First-principles data

According to PBEsol, CsRb2As (space group Fm-3m, #225) has a ΔHf of -0.26 eV atom⁻¹.

According to MS2, ScZnGa2 (space group R-3m, #166) (remark: doubtful: it includes the strain energy of another functional's geometry) has a ΔHf of -0.36 eV atom⁻¹.

At the PET-OMAD-S (machine-learned potential) level, NaHTe (space group C2, #5) shows a ΔHf of -0.35 eV atom⁻¹.

According to MS-B86bl, AuCu4Sn3 (space group Pmm2) (remark: doubtful: it includes the strain energy of another functional's geometry) has a ΔHf of 0.00 eV atom⁻¹.

At the PET-MAD-S 1.6 (machine-learned potential) level, KTlLi4Nb2S8 (space group Pm, #6) shows a ΔHf of -1.26 eV atom⁻¹.

At the HSE06 level, ScZr4 (space group I4/m) shows a ΔHf of 0.08 eV atom⁻¹.

According to r²SCAN+SOC, SrCuZn2Ga (space group Imm2) has a ΔHf of -0.26 eV atom⁻¹.

At the PET-OMat-S (machine-learned potential) level, Hf3Ti6CN2 (space group C2/m, #12) shows a ΔHf of -0.84 eV atom⁻¹.

At the r²SCAN+SOC level, TiRu2RhAl2 (space group Cmmm, #65) shows a ΔHf of -0.93 eV atom⁻¹.

According to r²SCAN+SOC, In3Ga3SbAs5 (space group Pmm2, #25) has a ΔHf of -0.36 eV atom⁻¹.

At the LDA level, Pb2AlNbO6 (space group Fm-3m) shows a ΔHf of -2.49 eV atom⁻¹.

At the HSE06 level, CaAg2Ga3 (space group P6/mmm) (remark: doubtful: it includes the strain energy of another functional's geometry) shows a ΔHf of -0.27 eV atom⁻¹.

At the r2SCAN level, Ag2CdSiTe4 (space group I-42m, #121) shows a ΔHf of -0.22 eV atom⁻¹.

At the optB88-vdW level, ZrRh3B (space group Pm-3m, #221) shows a ΔHf of -0.72 eV atom⁻¹.

At the SevenNet-l3i5 (machine-learned potential) level, GeSiO4 (space group C222_1, #20) shows a ΔHf of -2.19 eV atom⁻¹.

At the r²SCAN+SOC level, MoNb5N6 (space group P-6m2, #187) shows a ΔHf of -1.12 eV atom⁻¹.

At the LDA level, Rh3CoGa2 (space group P2/m, #10) (remark: doubtful: it includes the strain energy of another functional's geometry) shows a ΔHf of -0.40 eV atom⁻¹.

At the r2SCAN level, Mn5Al3 (space group Im-3m) shows a ΔHf of -0.19 eV atom⁻¹.

At the MACE-MPA-0 (machine-learned potential) level, HfTi3P2 (space group I4mm, #107) shows a ΔHf of -1.07 eV atom⁻¹.

At the r²SCAN+rVV10 level, Hf2Zr2P (space group P-3m1, #164) shows a ΔHf of -0.49 eV atom⁻¹.

At the PBEsol level, SrLaAg2P2 (space group P-3m1) shows a ΔHf of -0.83 eV atom⁻¹.

According to r2SCAN, Er2Ni2Al (space group Immm, #71) has a ΔHf of -0.58 eV atom⁻¹.

According to r2SCAN, FeB2O4 (space group C2/c, #15) (remark: not the ground state) has a ΔHf of -2.21 eV atom⁻¹.

According to PET-OMat-S (machine-learned potential), Co2NiRu5 (space group I4/mmm) has a ΔHf of 0.17 eV atom⁻¹.